{"formula": "NaHS", "case": "(100) film, about 11 Å thick (on the ordered crystal's own axes), with Li for the outermost Na", "xc": "LDA", "ionisation energy [eV]": 5.91}
{"formula": "MoWSi4 (100)", "sg": "C2/m, #12", "case": "11.7 Å slab", "xc": "PBEsol", "average distance from each atom to its closest neighbor [Å]": 2.552, "film thickness measured between the outermost atomic centers [Å]": 10.24, "minimum nearest-neighbour distance [Å]": 2.515}
{"formula": "rock-salt InN", "case": "substitutional P impurity at the N site (P_{N}), 1/16 substitution", "xc": "LDA", "average DOS within approximately ±0.4 eV of the Fermi level [states/eV per atom]": 0.076}
{"formula": "NiPtSi2 (110)", "sg": "P4mm, #99", "case": "6.9 Å slab", "xc": "PBEsol", "average distance from each atom to its closest neighbor [Å]": 2.352, "film thickness measured between the outermost atomic centers [Å]": 4.725, "minimum nearest-neighbour distance [Å]": 2.303}
{"formula": "ZnZr2 (100)", "sg": "I4/mmm, #139", "case": "8.2 Å slab", "xc": "PET-MAD-S 1.6 (machine-learned potential)", "surface energy σ [J/m2]": 1.90}
{"formula": "V4ZrHfH8", "sg": "I-4, #82", "xc": "PBE", "density [g cm⁻³]": 6.867, "average distance from each atom to its closest neighbor [Å]": 1.835, "unit-cell parameter a [Å]": 5.439, "unit-cell parameter c [Å]": 7.871, "average bond length from Hf to its 8 closest atoms [Å]": 2.043, "average bond length from Zr to its 8 closest atoms [Å]": 2.062}
{"formula": "Mn2Y2O7", "sg": "Fd-3m, #227", "xc": "PBE", "highest spin moment of any atom [Bohr magnetons]": 2.484}
{"formula": "B2 RuAl", "sg": "Pm-3m", "case": "(110) surface, 8.4 Å film", "xc": "r²SCAN", "workfunction [eV]": 4.70}